Relaxed structures from a DFT study of these cases:
- bis(cyclopentadienyl)cobalt adsorbed on a full inhibitor layer of butanethiol (bound by BuSH → C4H9S* + ½ H2; 5.7 per nm²) on bare Ru(0001)
- the reaction CoCp2 → C10H9Co* + H* (by C-H scission; CoCp2 = bis(cyclopentadienyl)cobalt) at a full inhibitor layer of butanethiol (bound by BuSH → C4H9S* + ½ H2; 5.7 per nm²) on bare Ru(0001)
- the reaction CoCp2 → Co(C5H5)* + C5H5* (CoCp2 = bis(cyclopentadienyl)cobalt) at a full inhibitor layer of butanethiol (bound by BuSH → C4H9S* + ½ H2; 5.7 per nm²) on bare Ru(0001)
- the reaction [C4H9S]* + CoCp2 → C5H5* + [C4H9S]Co(C5H5) (CoCp2 = bis(cyclopentadienyl)cobalt) at a full inhibitor layer of butanethiol (bound by BuSH → C4H9S* + ½ H2; 5.7 per nm²) on bare Ru(0001)
- bis(cyclopentadienyl)cobalt adsorbed on a full inhibitor layer of butanethiol (bound by BuSH → C4H9S* + ½ H2; 5.7 per nm²), less one molecule per cell, on bare Ru(0001)
- the reaction CoCp2 → C10H9Co* + H* (by C-H scission; CoCp2 = bis(cyclopentadienyl)cobalt) at a full inhibitor layer of butanethiol (bound by BuSH → C4H9S* + ½ H2; 5.7 per nm²), less one molecule per cell, on bare Ru(0001)
- the reaction CoCp2 → Co(C5H5)* + C5H5* (CoCp2 = bis(cyclopentadienyl)cobalt) at a full inhibitor layer of butanethiol (bound by BuSH → C4H9S* + ½ H2; 5.7 per nm²), less one molecule per cell, on bare Ru(0001)
- the reaction [C4H9S]* + CoCp2 → C5H5* + [C4H9S]Co(C5H5) (CoCp2 = bis(cyclopentadienyl)cobalt) at a full inhibitor layer of butanethiol (bound by BuSH → C4H9S* + ½ H2; 5.7 per nm²), less one molecule per cell, on bare Ru(0001)

They can include metastable forms and reference structures, such as a clean host or a free molecule. Learned potentials proposed many of the starting structures, and made any amorphous part.

A slab (C46CoH91Ru100S9, net moment 1 μB), relaxed in r2SCAN+rVV10 with the first 50 atoms held:
247
Lattice="13.485 0 0 -6.7425 11.6784 0 0 0 32.5" pbc="T T F"
Ru 0 1.557 6
Ru 2.697 1.557 6
Ru 5.394 1.557 6
Ru 8.091 1.557 6
Ru 10.788 1.557 6
Ru -1.349 3.893 6
Ru 1.348 3.893 6
Ru 4.045 3.893 6
Ru 6.742 3.893 6
Ru 9.439 3.893 6
Ru -2.697 6.229 6
Ru 0 6.229 6
Ru 2.697 6.229 6
Ru 5.394 6.229 6
Ru 8.091 6.229 6
Ru -4.046 8.564 6
Ru -1.349 8.564 6
Ru 1.348 8.564 6
Ru 4.045 8.564 6
Ru 6.742 8.564 6
Ru -5.394 10.9 6
Ru -2.697 10.9 6
Ru 0 10.9 6
Ru 2.697 10.9 6
Ru 5.394 10.9 6
Ru 1.348 0.779 8.126
Ru 4.045 0.779 8.126
Ru 6.742 0.779 8.126
Ru 9.439 0.779 8.126
Ru 12.136 0.779 8.126
Ru 0 3.114 8.126
Ru 2.697 3.114 8.126
Ru 5.394 3.114 8.126
Ru 8.091 3.114 8.126
Ru 10.788 3.114 8.126
Ru -1.349 5.45 8.126
Ru 1.348 5.45 8.126
Ru 4.045 5.45 8.126
Ru 6.742 5.45 8.126
Ru 9.439 5.45 8.126
Ru -2.697 7.786 8.126
Ru 0 7.786 8.126
Ru 2.697 7.786 8.126
Ru 5.394 7.786 8.126
Ru 8.091 7.786 8.126
Ru -4.046 10.121 8.126
Ru -1.349 10.121 8.126
Ru 1.348 10.121 8.126
Ru 4.045 10.121 8.126
Ru 6.742 10.121 8.126
Ru 5.388 1.555 10.237
Ru 8.087 1.552 10.24
Ru 10.783 1.559 10.239
Ru -1.358 3.894 10.248
Ru 1.357 3.883 10.25
Ru 6.735 3.899 10.245
Ru -2.701 6.234 10.233
Ru -0.009 6.223 10.233
Ru 8.089 6.23 10.242
Ru -4.05 8.569 10.24
Ru -1.346 8.557 10.243
Ru 1.354 8.554 10.248
Ru 4.052 8.565 10.236
Ru -2.707 10.903 10.238
Ru 0.004 10.905 10.245
Ru 2.702 10.9 10.233
Ru 0.01 1.554 10.258
Ru 2.69 1.568 10.25
Ru 4.041 3.893 10.255
Ru 9.446 3.895 10.252
Ru 2.698 6.23 10.258
Ru 5.399 6.241 10.253
Ru 6.736 8.571 10.27
Ru -5.392 10.903 10.265
Ru 5.398 10.9 10.257
Ru 1.354 0.783 12.342
Ru 4.056 0.775 12.293
Ru 6.77 0.773 12.316
Ru 9.433 0.769 12.292
Ru 12.128 0.781 12.315
Ru -0.007 3.137 12.317
Ru 5.397 3.095 12.311
Ru 10.776 3.113 12.32
Ru 8.071 3.151 12.295
Ru -1.337 5.438 12.303
Ru 4.047 5.422 12.315
Ru 9.411 5.436 12.323
Ru 1.333 5.479 12.295
Ru 6.755 5.464 12.282
Ru -2.679 7.746 12.31
Ru 0.006 7.795 12.319
Ru 2.703 7.771 12.323
Ru 8.089 7.776 12.317
Ru -4.019 10.121 12.326
Ru -1.339 10.117 12.299
Ru 1.344 10.131 12.312
Ru 4.044 10.115 12.315
Ru 2.686 3.146 12.352
Ru 5.427 7.771 12.351
Ru 6.749 10.175 12.351
S -4.028 8.492 14.023
S 4.021 8.57 14.027
S 0.014 9.324 14.042
S 5.366 1.502 14.055
S 10.654 1.562 14.068
S -0.164 4.611 14.121
S 3.587 4.293 14.295
S 8.487 4.406 14.258
S -5.865 11.326 14.322
H 6.196 4.62 15.077
H 7.031 6.184 15.103
H 2.064 6 15.204
H -0.024 1.673 15.284
H -2.218 4.251 15.289
C 7.136 5.118 15.329
H 8.652 1.332 15.358
H 3.49 1.698 15.48
H 12.426 0.287 15.649
C -0.024 0.632 15.613
C 9.704 1.233 15.637
C -1.212 4.49 15.635
C 2.839 5.347 15.613
C 4.477 1.264 15.657
H 7.847 8.428 15.746
H 4.359 0.18 15.759
C -4.567 8.212 15.761
C 3.796 8.854 15.838
H 9.915 0.181 15.852
H 3.691 5.963 15.92
H -1.618 6.576 15.864
H 9.066 7.141 15.928
C 0.123 9.117 15.863
H 3.119 9.71 15.898
H 0.953 8.428 16.035
H 5.657 9.888 15.962
H -0.425 11.156 16.117
H -0.818 3.645 16.207
H 3.286 7.974 16.234
H -0.805 8.618 16.151
C -1.167 5.765 16.449
H 1.276 10.858 16.357
H 9.814 3.162 16.542
H 1.379 4.065 16.532
H 5.73 8.219 16.482
C 5.117 9.125 16.529
H -3.98 10.115 16.548
H -0.124 6.049 16.626
C 0.281 10.453 16.563
H 5.196 2.986 16.698
C 5.176 1.899 16.839
C 10.08 2.132 16.791
C 2.347 4.514 16.783
C 7.524 4.88 16.78
H -2.783 8.847 16.786
C -3.858 9.056 16.799
H 1.71 0.791 16.873
H 6.223 1.573 16.883
H 11.162 2.114 16.942
H 3.036 3.679 16.95
H 8.549 5.236 16.945
C 0.672 0.448 16.951
H 7.541 3.803 16.979
H -6.02 11.057 17.19
H 6.571 6.644 17.529
H 5.572 5.209 17.633
H -2.966 5.566 17.618
C -1.884 5.597 17.788
C 6.598 5.576 17.767
H 8.297 1.741 17.935
H -0.047 2.259 17.867
H 1.664 6.24 17.883
C 4.931 9.565 17.983
H 4.232 10.41 18.008
H 12.406 0.863 18.116
C -0.032 1.185 18.087
C 4.469 1.544 18.143
C 9.384 1.725 18.086
H 3.406 1.796 18.051
C 2.248 5.33 18.069
H 7.963 8.917 18.149
C 0.048 10.367 18.07
H -1.624 4.622 18.217
C -4.435 8.77 18.185
H -0.967 9.996 18.25
H 4.509 0.459 18.286
H 9.637 0.684 18.329
H 3.253 5.673 18.343
H -4.285 7.71 18.423
H -1.722 7.683 18.362
H 1.055 8.47 18.399
H 5.879 9.957 18.367
H 3.515 8.01 18.545
H 0.081 11.379 18.488
H 2.07 9.885 18.67
C -1.541 6.693 18.787
C 1.06 9.489 18.791
C 4.442 8.457 18.907
H 9.482 3.674 19.019
H 0.614 4.247 18.998
H 5.185 7.661 18.977
H -3.967 10.698 19.048
H -0.486 6.645 19.066
C 9.76 2.642 19.242
C 1.64 4.552 19.225
C 7.043 5.39 19.212
H 4.95 3.339 19.255
C -3.841 9.639 19.283
C 0.607 0.945 19.447
H 1.658 1.243 19.448
C 5.054 2.256 19.354
H 10.84 2.623 19.415
H 2.214 3.644 19.427
H 8.029 5.835 19.372
H -2.773 9.45 19.406
H 6.121 2.036 19.461
H 7.116 4.331 19.467
H -2.133 6.61 19.701
H -6.176 11.563 19.709
H 6.35 5.856 19.916
H 4.255 8.836 19.913
H 0.856 9.43 19.862
H 11.386 0.36 20.009
H 1.618 5.143 20.143
H 0.1 1.504 20.237
H 9.274 2.35 20.175
H -4.323 9.45 20.245
H 4.556 1.955 20.279
C 4.309 11.446 20.844
H 2.088 11.667 20.768
C 2.96 11.267 21.264
C 5.129 10.813 21.806
H 6.209 10.807 21.816
H 11.431 3.187 21.925
C 2.943 10.398 22.407
H 8.892 2.676 22.663
Co 10.711 0.538 22.778
C 11.124 2.623 22.791
C 4.28 10.145 22.761
H 2.064 10.072 22.942
C 9.78 2.327 23.169
H -0.442 1.877 23.636
H 4.62 9.572 23.61
C 11.965 1.918 23.679
C 9.798 1.561 24.381
C 11.144 1.277 24.677
H 8.933 1.204 24.918
H 11.507 0.676 25.497

A slab (C46CoH91Ru100S9, net moment 1 μB), relaxed in r2SCAN+rVV10 with the first 50 atoms held:
247
Lattice="13.485 0 0 -6.7425 11.6784 0 0 0 32.5" pbc="T T F"
Ru 0 1.557 6
Ru 2.697 1.557 6
Ru 5.394 1.557 6
Ru 8.091 1.557 6
Ru 10.788 1.557 6
Ru -1.349 3.893 6
Ru 1.348 3.893 6
Ru 4.045 3.893 6
Ru 6.742 3.893 6
Ru 9.439 3.893 6
Ru -2.697 6.229 6
Ru 0 6.229 6
Ru 2.697 6.229 6
Ru 5.394 6.229 6
Ru 8.091 6.229 6
Ru -4.046 8.564 6
Ru -1.349 8.564 6
Ru 1.348 8.564 6
Ru 4.045 8.564 6
Ru 6.742 8.564 6
Ru -5.394 10.9 6
Ru -2.697 10.9 6
Ru 0 10.9 6
Ru 2.697 10.9 6
Ru 5.394 10.9 6
Ru 1.348 0.779 8.126
Ru 4.045 0.779 8.126
Ru 6.742 0.779 8.126
Ru 9.439 0.779 8.126
Ru 12.136 0.779 8.126
Ru 0 3.114 8.126
Ru 2.697 3.114 8.126
Ru 5.394 3.114 8.126
Ru 8.091 3.114 8.126
Ru 10.788 3.114 8.126
Ru -1.349 5.45 8.126
Ru 1.348 5.45 8.126
Ru 4.045 5.45 8.126
Ru 6.742 5.45 8.126
Ru 9.439 5.45 8.126
Ru -2.697 7.786 8.126
Ru 0 7.786 8.126
Ru 2.697 7.786 8.126
Ru 5.394 7.786 8.126
Ru 8.091 7.786 8.126
Ru -4.046 10.121 8.126
Ru -1.349 10.121 8.126
Ru 1.348 10.121 8.126
Ru 4.045 10.121 8.126
Ru 6.742 10.121 8.126
Ru 8.096 1.549 10.241
Ru 2.688 1.571 10.249
Ru 5.391 1.556 10.237
Ru 10.785 1.558 10.243
Ru 6.729 3.901 10.245
Ru -2.697 6.229 10.236
Ru -0.007 6.222 10.234
Ru 5.391 6.242 10.238
Ru 8.085 6.231 10.238
Ru -4.05 8.57 10.237
Ru -1.344 8.556 10.243
Ru 4.052 8.568 10.235
Ru -2.707 10.903 10.241
Ru 0.007 10.903 10.242
Ru 2.702 10.899 10.235
Ru 0.008 1.558 10.268
Ru -1.354 3.892 10.25
Ru 1.356 3.885 10.259
Ru 4.04 3.894 10.26
Ru 9.454 3.892 10.25
Ru 2.694 6.226 10.259
Ru 1.354 8.554 10.25
Ru 6.736 8.567 10.267
Ru -5.392 10.907 10.261
Ru 5.397 10.902 10.257
Ru 1.357 0.789 12.34
Ru 4.054 0.774 12.291
Ru 6.778 0.763 12.302
Ru 9.441 0.771 12.297
Ru 12.131 0.778 12.317
Ru -0.019 3.135 12.332
Ru 5.394 3.091 12.316
Ru 8.067 3.131 12.286
Ru 10.781 3.104 12.327
Ru -1.328 5.434 12.297
Ru 4.049 5.425 12.316
Ru 6.78 5.449 12.296
Ru 1.319 5.489 12.308
Ru 9.428 5.452 12.31
Ru -2.672 7.749 12.306
Ru 0.005 7.818 12.316
Ru 2.699 7.765 12.326
Ru 5.426 7.771 12.342
Ru 8.094 7.785 12.316
Ru -4.02 10.12 12.325
Ru -1.349 10.109 12.293
Ru 1.352 10.119 12.313
Ru 4.049 10.109 12.312
Ru 6.747 10.172 12.343
Ru 2.684 3.144 12.361
S 5.409 1.445 14.024
S -4.016 8.49 14.021
S 4.029 8.572 14.025
S 10.591 1.593 14.119
S 8.093 4.662 14.121
S 0.021 9.349 14.085
S -0.139 4.623 14.177
S 3.644 4.261 14.286
S -5.852 11.311 14.296
H -1.92 5.881 15.228
H -2.203 4.138 15.319
H -0.041 1.613 15.355
H 6.093 4.782 15.449
H 1.998 5.721 15.373
H 6.955 6.33 15.409
H 8.823 0.675 15.461
H 8.876 2.444 15.544
C -1.457 4.922 15.476
C 0.027 0.563 15.648
C 9.479 1.535 15.618
C 7.074 5.255 15.561
H 1.066 7.855 15.613
H 12.5 0.163 15.727
C 4.777 1.084 15.71
H 3.761 1.489 15.708
C 2.93 5.244 15.681
C 0.198 8.512 15.719
H -0.692 7.886 15.825
C -4.441 8.261 15.797
C 3.893 8.969 15.828
H -2.023 11.671 15.757
H 3.684 6.019 15.863
H 8.002 8.582 15.87
H 5.935 9.581 15.911
H 3.43 9.959 15.862
H 9.097 7.18 15.956
H 3.207 8.235 16.257
H 5.657 7.935 16.458
C 5.253 8.954 16.496
H -3.595 10.087 16.533
H 6.65 1.308 16.746
H 5.663 2.764 16.698
H 1.918 3.67 16.732
H -2.522 8.697 16.672
H 1.236 10.118 16.692
H 1.843 0.735 16.785
C 5.62 1.675 16.82
H 8.801 5.228 16.836
C -3.565 9.019 16.772
C 0.821 0.363 16.929
H 10.83 0.516 16.928
C 10.247 1.442 16.919
C 2.76 4.353 16.899
C -0.874 4.915 16.872
C 7.751 4.914 16.871
H -0.076 5.663 16.937
C 0.353 9.491 16.865
H -0.508 10.171 16.893
H 10.976 2.259 16.988
H 3.65 3.721 17.008
H 7.763 3.827 16.996
H -0.406 3.944 17.072
H -5.824 10.966 17.125
H -2.379 6.188 17.728
H 10.744 4.477 17.854
C -1.928 5.208 17.936
H 7.058 6.642 17.948
C 5.192 9.435 17.946
H 8.593 0.649 18.039
H 0.17 2.12 17.986
H 4.744 10.435 17.972
C 0.2 1.037 18.149
C 9.323 1.462 18.132
H 8.743 2.39 18.125
H 6.03 5.231 18.129
C 7.079 5.553 18.081
H 1.703 5.813 18.082
H 1.284 8.023 18.128
H 12.645 0.719 18.249
C 5.029 1.323 18.183
H 3.965 1.591 18.185
C 2.561 5.141 18.19
C -4.049 8.788 18.202
C 0.483 8.768 18.201
H 5.066 0.236 18.313
H 3.432 5.788 18.344
H -5.105 9.077 18.261
H 6.212 9.555 18.326
H -4.02 7.714 18.426
H -0.435 8.198 18.391
H 3.381 8.383 18.537
H 4.875 7.507 18.87
C 4.417 8.5 18.862
H -3.329 10.633 19.068
H 5.68 3.095 19.243
H -2.2 9.284 19.221
C -3.258 9.559 19.247
H 1.725 10.22 19.222
C 5.728 2.008 19.347
H 1.483 3.604 19.271
C -1.358 5.187 19.348
C 0.95 0.723 19.436
H 1.99 1.052 19.379
H 6.783 1.727 19.395
C 2.358 4.245 19.404
C 7.801 5.204 19.376
H 8.829 5.577 19.355
C 0.767 9.713 19.361
H -0.005 10.483 19.44
H 10.609 0.392 19.52
C 10.066 1.339 19.456
H 7.85 4.121 19.518
H -0.543 5.908 19.455
H 10.795 2.145 19.573
H 3.222 3.593 19.559
H -0.953 4.2 19.589
H -5.788 11.326 19.635
H 4.405 8.859 19.891
H 7.187 8.139 20.042
H -2.119 5.427 20.094
H 7.306 5.635 20.247
H 0.495 1.217 20.299
H 9.379 1.383 20.304
H 5.267 1.745 20.302
H 2.214 4.825 20.318
H 0.806 9.18 20.314
H -3.632 9.364 20.255
H 4.834 5.79 20.529
C 7.219 8.359 21.099
H 5.785 10.058 21.316
C 4.812 6.028 21.582
H 3.256 7.624 21.706
H 8.735 6.878 21.85
C 6.491 9.376 21.763
C 8.055 7.688 22.064
C 3.962 6.977 22.202
H 6.325 4.599 22.427
Co 6.024 7.436 22.503
C 5.599 5.379 22.598
C 6.769 9.243 23.151
C 7.787 8.243 23.326
C 4.322 7.015 23.576
C 5.29 5.981 23.83
H 6.329 9.832 23.942
H 3.901 7.673 24.322
H 8.214 7.935 24.267
H 5.737 5.755 24.785

A slab (C36H81Ru100S9), relaxed in r2SCAN+rVV10 with the first 50 atoms held:
226
Lattice="13.485 0 0 -6.7425 11.6784 0 0 0 27.5" pbc="T T F"
Ru 0 1.557 6
Ru 2.697 1.557 6
Ru 5.394 1.557 6
Ru 8.091 1.557 6
Ru 10.788 1.557 6
Ru -1.349 3.893 6
Ru 1.348 3.893 6
Ru 4.045 3.893 6
Ru 6.742 3.893 6
Ru 9.439 3.893 6
Ru -2.697 6.229 6
Ru 0 6.229 6
Ru 2.697 6.229 6
Ru 5.394 6.229 6
Ru 8.091 6.229 6
Ru -4.046 8.564 6
Ru -1.349 8.564 6
Ru 1.348 8.564 6
Ru 4.045 8.564 6
Ru 6.742 8.564 6
Ru -5.394 10.9 6
Ru -2.697 10.9 6
Ru 0 10.9 6
Ru 2.697 10.9 6
Ru 5.394 10.9 6
Ru 1.348 0.779 8.126
Ru 4.045 0.779 8.126
Ru 6.742 0.779 8.126
Ru 9.439 0.779 8.126
Ru 12.136 0.779 8.126
Ru 0 3.114 8.126
Ru 2.697 3.114 8.126
Ru 5.394 3.114 8.126
Ru 8.091 3.114 8.126
Ru 10.788 3.114 8.126
Ru -1.349 5.45 8.126
Ru 1.348 5.45 8.126
Ru 4.045 5.45 8.126
Ru 6.742 5.45 8.126
Ru 9.439 5.45 8.126
Ru -2.697 7.786 8.126
Ru 0 7.786 8.126
Ru 2.697 7.786 8.126
Ru 5.394 7.786 8.126
Ru 8.091 7.786 8.126
Ru -4.046 10.121 8.126
Ru -1.349 10.121 8.126
Ru 1.348 10.121 8.126
Ru 4.045 10.121 8.126
Ru 6.742 10.121 8.126
Ru 8.096 1.548 10.24
Ru 2.688 1.57 10.249
Ru 5.391 1.555 10.236
Ru 10.784 1.559 10.243
Ru -1.354 3.892 10.25
Ru 6.729 3.902 10.245
Ru -2.697 6.23 10.236
Ru -0.007 6.222 10.233
Ru 5.393 6.243 10.24
Ru 8.084 6.231 10.238
Ru -4.05 8.57 10.237
Ru -1.344 8.556 10.243
Ru 4.052 8.568 10.236
Ru -2.707 10.903 10.24
Ru 0.007 10.903 10.242
Ru 2.702 10.899 10.236
Ru 0.008 1.558 10.268
Ru 1.356 3.885 10.259
Ru 4.039 3.894 10.259
Ru 9.454 3.892 10.25
Ru 2.694 6.227 10.259
Ru 1.354 8.554 10.251
Ru 6.736 8.567 10.268
Ru -5.392 10.907 10.261
Ru 5.397 10.902 10.258
Ru 1.357 0.788 12.34
Ru 4.053 0.774 12.291
Ru 6.778 0.762 12.302
Ru 9.44 0.771 12.297
Ru 12.131 0.778 12.317
Ru -0.02 3.135 12.331
Ru 5.394 3.093 12.314
Ru 8.066 3.131 12.285
Ru 10.78 3.104 12.327
Ru -1.328 5.434 12.296
Ru 4.05 5.425 12.314
Ru 6.781 5.447 12.299
Ru 1.318 5.489 12.308
Ru 9.427 5.452 12.308
Ru -2.672 7.749 12.306
Ru 0.004 7.817 12.315
Ru 2.7 7.766 12.328
Ru 5.424 7.773 12.344
Ru 8.093 7.785 12.316
Ru -4.02 10.12 12.324
Ru -1.349 10.109 12.293
Ru 1.351 10.119 12.313
Ru 4.048 10.108 12.314
Ru 6.746 10.172 12.344
Ru 2.683 3.144 12.36
S 5.41 1.445 14.023
S -4.018 8.491 14.02
S 4.025 8.573 14.033
S 10.588 1.595 14.119
S 8.119 4.647 14.13
S 0.019 9.345 14.083
S -0.135 4.622 14.176
S 3.645 4.26 14.282
S -5.854 11.31 14.296
H -1.914 5.894 15.218
H -0.058 1.609 15.347
H -2.207 4.152 15.308
H 6.089 4.778 15.411
H 2.004 5.734 15.358
H 6.942 6.331 15.367
H 8.827 0.684 15.472
H 8.872 2.454 15.539
C -1.458 4.932 15.469
C 7.064 5.259 15.538
C 0.021 0.561 15.646
C 9.479 1.548 15.62
H 1.071 7.867 15.623
H 12.499 0.151 15.732
C 4.773 1.068 15.702
H 3.758 1.478 15.702
C 2.934 5.255 15.668
C 0.202 8.523 15.724
H -2.032 11.655 15.736
H 3.692 6.026 15.845
H -0.686 7.894 15.837
C -4.449 8.261 15.794
C 3.89 8.971 15.84
H 7.993 8.579 15.865
H 5.94 9.546 15.91
H 3.438 9.967 15.871
H 9.091 7.18 15.951
H 3.195 8.246 16.269
H 5.635 7.916 16.484
C 5.25 8.942 16.508
H -3.628 10.089 16.554
H 6.644 1.27 16.743
H 5.668 2.732 16.708
H 1.914 3.692 16.731
H -2.528 8.718 16.655
H 1.226 10.152 16.672
H 1.842 0.752 16.772
C 5.616 1.643 16.819
C -3.576 9.017 16.773
C 0.823 0.378 16.926
H 10.834 0.546 16.939
C 10.249 1.471 16.92
C 2.761 4.371 16.891
C -0.88 4.921 16.866
C 7.71 4.944 16.871
H 8.76 5.258 16.857
H -0.079 5.666 16.935
C 0.354 9.515 16.859
H -0.516 10.182 16.887
H 10.976 2.29 16.98
H 3.648 3.735 17.002
H 7.719 3.859 17.02
H -0.416 3.949 17.066
H -5.818 10.984 17.134
H -2.384 6.197 17.719
H 10.734 4.488 17.843
C -1.936 5.217 17.927
H 6.987 6.698 17.877
C 5.215 9.453 17.949
H 8.597 0.686 18.046
H 0.182 2.148 17.967
C 7.003 5.615 18.044
H 4.768 10.453 17.959
C 0.204 1.066 18.138
C 9.326 1.501 18.134
H 8.744 2.428 18.121
H 5.953 5.292 18.07
H 1.71 5.838 18.071
H 1.326 8.084 18.136
H 12.646 0.757 18.24
C 5.02 1.28 18.175
H 3.961 1.568 18.181
C 2.57 5.17 18.177
C -4.037 8.746 18.205
C 0.506 8.809 18.203
H 5.037 0.191 18.289
H 3.442 5.818 18.322
H -5.101 8.997 18.286
H 6.243 9.581 18.304
H -3.968 7.671 18.406
H -0.396 8.218 18.401
H 3.422 8.411 18.616
C 4.463 8.547 18.915
H 4.926 7.559 18.958
H -3.372 10.598 19.105
H -2.185 9.295 19.193
H 1.715 10.302 19.203
C 5.732 1.937 19.348
H 5.693 3.026 19.264
H 1.5 3.642 19.279
C -1.368 5.193 19.34
C -3.252 9.523 19.251
C 0.768 9.776 19.35
C 0.948 0.76 19.43
H 1.993 1.073 19.37
H 6.784 1.646 19.386
C 2.38 4.279 19.396
C 7.68 5.315 19.375
H 8.717 5.662 19.366
H -0.557 5.918 19.45
H -0.02 10.53 19.418
H 10.618 0.444 19.526
C 10.069 1.388 19.458
H 3.243 3.624 19.54
H 10.795 2.199 19.568
H -0.958 4.207 19.577
H 7.698 4.241 19.576
H -5.806 11.365 19.638
H 4.461 8.96 19.926
H -2.131 5.425 20.086
H 7.17 5.803 20.207
H 0.498 1.271 20.285
H 9.384 1.435 20.306
H 5.274 1.659 20.3
H 2.247 4.864 20.309
H -3.589 9.285 20.262
H 0.821 9.259 20.31
